First-principles data

- ZnO, (Cu_Zn–Na_Zn) defect complex, charge 0, spin 1, about Cs symmetry, nucleus: Zn with 4 O at 1.95 to 2.04 Å, 3.23 Å from the atom with the most spin, mean of 2 alike: HSE06 quadrupole coupling eQVzz/h of ⁶⁷Zn 12.2 MHz, field-gradient asymmetry η 0.38, net spin on the atom (in its Voronoi cell) 0.005 electrons, net s spin on the atom (in its PAW sphere) -0.002 electrons, net d spin on the atom (in its PAW sphere) 0.007 electrons